{"formula": "Sr3Nb2S7", "sg": "C2/m", "case": "at 1.5 GPa", "xc": "PBEsol", "longest S bond length in the first coordination shell [Å]": 2.452, "ΔV/V0 [%]": -1.827}
{"formula": "Sr2ZnS3", "sg": "Pnma, #62", "xc": "PBE", "longest S bond length in the first coordination shell [Å]": 2.422}
{"formula": "α-SnS", "sg": "Pnma", "case": "+0.5% uniaxial strain along [001]", "xc": "rev-vdW-DF2", "longest S bond length in the first coordination shell [Å]": 2.692, "strain averaged over the two transverse directions [%]": -0.163}
{"formula": "WMoS2Se2", "sg": "Cm, #8", "case": "uniaxially strained by -0.8% along [010]", "xc": "PBE+D3(BJ)", "longest S bond length in the first coordination shell [Å]": 2.408, "strain averaged over the two transverse directions [%]": 0.169}
{"formula": "Mn2SSe", "sg": "C2/m", "case": "+0.8% uniaxial strain along [001]", "xc": "PBEsol", "longest S bond length in the first coordination shell [Å]": 2.553, "strain averaged over the two transverse directions [%]": -0.224}
{"formula": "MoSnS4", "sg": "Cmmm", "case": "at 1 GPa", "xc": "r2SCAN", "longest S bond length in the first coordination shell [Å]": 2.892, "ΔV/V0 [%]": -1.071}
{"formula": "Cd7SSe2Te4", "sg": "Cm", "case": "+1.6% biaxial strain in the (001) plane", "xc": "PBE", "longest S bond length in the first coordination shell [Å]": 2.665, "relative change in the (001) interplanar spacing [%]": -2.128}
{"formula": "AgCuAs2S2", "sg": "Pmn21, #31", "case": "+1% (001) biaxial strain", "xc": "PBE", "longest S bond length in the first coordination shell [Å]": 2.544, "relative change in the (001) interplanar spacing [%]": -1.193}